DFT results

Task: estimate the r2SCAN result for monoclinic KYSiS4 (space group P21, #4).
Answer: largest linear electro-optic coefficient 2.34 pm/V, largest product of the cubed refractive index and the Pockels coefficient 21.9 pm/V and maximum electro-optic figure of merit n³r/ε (ε along the field) 2.04 pm/V